Q: What does rev-vdW-DF2 give for the band of the Si-O stretch of OH bonded to Hf and Si (one mode per cell) at the reacting site after the step O-HfBr3* + H2O → O-HfBr2(OH)* + HBr (earlier: HfBr4 binds at O-H and loses Br as HBr) on hydroxylated (101) face of α-cristobalite SiO2 with 4.9 OH nm⁻² present as single silanols (1.6 nm² cell) (remark: the product may have lower forms)?
A: The mean bond distance of the stretching bonds is 1.665 Å.